Simulation summary

r2SCAN meta-GGA run on amorphous In-Ga oxide (In:Ga = 1:1), In atom (bonded to 5 O; 3.21 Å from the defect) at an O vacancy (charge +2; the missing O was bonded to 2 In and 1 Ga; nearest metals In at 2.1 Å, Ga at 2.5 Å, In at 2.6 Å, In at 3.2 Å and In at 3.3 Å) (remark: such values missed their lab check, which had only other elements; a learned potential made the glass; includes a lasting rearrangement of the glass) finished: ¹¹⁵In quadrupolar coupling constant C_Q = 265 MHz, asymmetry parameter η of the electric field gradient tensor = 0.40
r2SCAN meta-GGA run on Si lattice diffusion in bcc Mo (remark: this method missed its lab check) finished: migration energy of the Si–vacancy pair on Mo sites = 1.37 eV
DFT (PBEsol) run on TiO₂ (anatase, 16 f.u.) with Ti partially replaced by 2 Sc and 1 W, most stable configuration found, cell and ions fully relaxed, C2 symmetry, ideal anatase axes (a ≤ b), single-domain response at fixed strain, T = 0 K (remark: the same calculation in r2SCAN+rVV10 missed its lab check; a very soft mode makes the permittivity uncertain along one axis; functionals give different space groups) finished: ⟨εs⟩ = 95.6, static dielectric tensor component εaa = 130, static dielectric constant along b = 130, c-axis static dielectric constant = 26.3
r2SCAN+rVV10 run on Ni(111) surface carrying 4.8 adsorbed chlorine atoms per nm², with no termination before adsorption, 0.62 nm² supercell (remark: its electronic state is in doubt) finished: number of back bonds broken in the simulation cell = 0.0
ωB97M-V/SMD//B3LYP-D4 with no outer waters run on neutral complex [PdCl(OH)(H₂O)₂] in water, square-planar coordination, spin singlet finished: Pd–Cl Wiberg bond index = 0.51, Wiberg index for the palladium–hydroxide bond = 0.56, Wiberg bond index between palladium and the aqua ligand = 0.22
r2SCAN+rVV10 run on α-cristobalite SiO2(101) with 4.9 single silanols per nm², band of the rock of CH3 bonded to N (the 3rd highest in wavenumber of 3 such; 2 modes per cell) at the reacting site after the step O-Hf(C5H5)(NMe2)2* → O-HfH(C5H5)(NMe2)* + MeN=CH2 (earlier: HfCp(NMe2)3 binds at O-H and loses NMe2 as HNMe2), 1.6 nm² cell (remark: such values missed their lab check in r2SCAN+rVV10; the product may have lower forms) finished: intensity-weighted ⟨ν̃_harm⟩ = 1081 cm-1, harmonic frequency of the deuterated isotopologue (D replacing H) = 831 cm-1
r2SCAN ΔSCF run on (001)-oriented monoclinic HfO₂ between two (111)-oriented TiN electrodes, Ti atom (bonded to 3 N at 2.02 to 2.08 Å, 1 O at 2.18 Å and 1 Hf at 2.87 Å; in the electrode's outer plane) in a stack (remark: atoms' shifts narrowly missed their lab check; one small model of the interface) finished: Ti 2p3/2 core-level binding energy referenced to EF and calibrated against one experimental peak = 454.39 eV, Ti 2p BE shift vs. the electrode-interior average = -0.81 eV
r2SCAN meta-GGA run on wurtzite gallium nitride, nitrogen–hydrogen complex (Nᵢ–Hᵢ), charge +1, C1 symmetry, local vibrational mode: the 5th highest of 7, mostly of atoms other than the defect's H and N (remark: may lie within the host's longitudinal optical band) finished: harm. freq. = 753 cm-1
rev-vdW-DF2 run on CCHC adsorbed on Ru(0001) precovered with 3.9 CN per nm², 1.02 nm² cell (remark: the layer rearranges into a higher form than its reference, and a lower one may exist) finished: shortest C-Ru distance (adsorbate C, surface Ru) = 1.98 Å, maximum C–C bond distance in the adsorbate = 1.46 Å, C-H bond length of the adsorbed species = 1.10 Å
HSE06-D3(BJ)//r2SCAN+rVV10 run on β-Si3N4(0001) with 6.0 OH and 6.0 NH per nm², carrying the product of Ru(dmbd)(CO)3 → Ru(dmbd)(CO)2* + CO, reaction Ru(dmbd)(CO)2* + H2 → Ru(dmbd)(CO)(H2)* + CO, surface cell area 1.50 nm² (remark: not checked against measurements; the adsorbed and transition states count from slightly different forms of the surface; the reference surface relaxed to a lower form; the slab has a lower form) finished: Ea from the adsorbed state = 1.61 eV
r2SCAN with semicore states run on amorphous InGaZnO_x (In/Ga/Zn molar ratio 3/1/2), O atom (bonded to 2 In and 1 Zn at 1.89 to 2.17 Å), undefected host, quenched structure no. 2 (remark: such values missed their lab check; a learned potential made the glass) finished: electric quadrupole coupling constant C_Q of the O-17 nucleus = 4.86 MHz
rev-vdW-DF2//r2SCAN+rVV10 run on Si0.5Ge0.5(100)-(2×1), with one H on each dimer atom, etch step (*Ge)(*GeH)(*Si)SiH + H2O(g) + H2O(g) → (*Ge)(*GeH)(*Si)Si(OH) + H2(g) + H2O(g) (H2O replacing H, with a second H2O as the proton's relay), at a site where one Si atom starts bonded to H at 1.49, Si at 2.36, Ge at 2.40, Ge at 2.45 Å, 1.22 nm² cell (remark: r2SCAN+rVV10 missed its lab check on barriers; one random arrangement of the alloy) finished: intrinsic activation energy (relative to the adsorbed reactant) = 1.03 eV, apparent activation barrier relative to the separated reactants = 0.48 eV, reverse activation energy from the adsorbed products = 1.50 eV, largest cumulative energy rise from any state to a later one on the reaction and desorption pathway = 1.03 eV
r2SCAN meta-GGA run on P-doped Si₃Ge (P-4m2, 3.12% of Ge sites substituted, 3.8×10²⁰ cm⁻³), ordered alloy supercell, periodic charge-neutral doping, pristine r2SCAN lattice constants, SOC not included (remark: not checked against measurements) finished: energy of the conduction valley at 0.33 of the way from Γ to Z relative to the band edge (undoped host) = 0.189 eV, change on doping in the energy of the conduction valley at 0.33 of the way from Γ to Z relative to the band edge = 0.021 eV
LAK on r2SCAN geometries run on amorphous InGaZnO₄ quenched at 3 K/ps, In atom (neighbours O at 2.09, 2.11, 2.11, 2.16 and 2.39 Å; nearest metal Zn at 3.13 Å; 3.92 Å from the defect) at interstitial H (charge +1; as a hydroxyl; nearest metals Zn at 2.3 Å, Ga at 2.4 Å, Zn at 2.4 Å, In at 2.6 Å and Zn at 2.7 Å) (remark: such values missed their lab check, which had only other elements; a learned potential made the glass; the sign means little, as η is near 1) finished: ¹¹⁵In quadrupolar coupling constant C_Q = 244 MHz, asymmetry parameter η of the electric field gradient tensor = 0.99
r2SCAN+rVV10 run on the 180° domain wall on (100) in tetragonal PbTi0.833Zr0.167O3, one random arrangement of 180 sites finished: average lead bond length within a domain = 2.691 Å, average titanium bond length within a domain = 1.963 Å, average zirconium bond length within a domain = 2.103 Å, mean Pb bond length at the domain wall = 2.850 Å, mean Ti bond length at the domain wall = 1.971 Å, mean Zr bond length at the domain wall = 2.096 Å
RPBE//r2SCAN+rVV10 run on bare W(110), reaction aniline → NHPh* + H* (dissociative adsorption), 1.13 nm² cell (remark: r2SCAN+rVV10 missed its lab check on barriers) finished: activation barrier from the adsorbed state = 0.85 eV, relative energy of the transition state (zero = separated reactants) = -0.48 eV, reverse activation energy = 0.97 eV